DFT results

We ran LDA on CaO14Sn3Ta4 (space group R-3m) (remark: doubtful) and found that its hole mass (harmonic mean over directions) is 0.832 m_e.

We ran r2SCAN on Nb2O8ScY (space group P2) and found that its hole mass (harmonic mean over directions) is 1.909 m_e.

We ran LDA on a two-dimensional structure of MoSSe3W (space group Pmn2_1) (2 monolayers) and found that its hole mass (harmonic mean over directions) is 1.221 m_e.

We ran GLLB-SC on a two-dimensional structure of 1T-hafnium disulfide (space group P-3m1) (layer count 1) and found that its hole mass (harmonic mean over directions) is 0.297 m_e.